First-principles data

| Crystal | Space group | System | Functional | WF [eV] |
|---|---|---|---|---|
| hexagonal TiNbN2(11-20) slab | P-6m2 | 4.4-Å-thick slab | GGA-PBE | 3.80 |